DFT results

Compound	Space group	System	Method	Remark	Surface energy [J/m2]
trigonal Bi2Hf3P2Ti (11-20) surface	P3m1, no. 156	7.5 Å thick film	GAM	doubtful: it includes the strain energy of another functional's geometry	1.24
cubic Al12Cr (001) surface	Im-3, no. 204	3.7 Å thick film	MACE-MPA-0 (machine-learned potential)	-	1.12
hexagonal NiSiTi (10-10) surface	P-62m, no. 189	10.5 Å thick film	SevenNet-0 (machine-learned potential)	-	2.33
D1a Ni4W (101) surface	-	11.9 Å thick film	LDA	doubtful: it includes the strain energy of another functional's geometry	3.34
tetragonal NbSiY (100) surface	P4/nmm, no. 129	11.9 Å thick film	MACE-MPA-0 (machine-learned potential)	-	1.58
monoclinic CdGe2Na6 (010) surface	C2/m, no. 12	7.8 Å thick film	vdW-DF-cx	doubtful: it includes the strain energy of another functional's geometry	0.57
InAl3P2As2	R3m	(11-20) surface, 4.0 Å film	r2SCAN	-	0.67
tetragonal GaIn2PSb2 (100) surface	I-4m2, no. 119	6.6 Å thick film	PET-MAD-S 1.6 (machine-learned potential)	-	0.57